Calculated properties

| Compound | Symmetry | System | Functional | Remark | (-/0) level relative to the valence band maximum [eV] | (2-/-) level relative to the valence band maximum [eV] | (3-/2-) level relative to the valence band maximum [eV] |
|---|---|---|---|---|---|---|---|
| HfO2 | Pca21 | Ag on Hf's site | G0W0 from r²SCAN + r²SCAN relaxation energies | less sure for a partly filled d or f shell; the host's gap may be too narrow; not converged with the cell's size; not checked against measurements | 1.19 | 1.90 | 3.00 |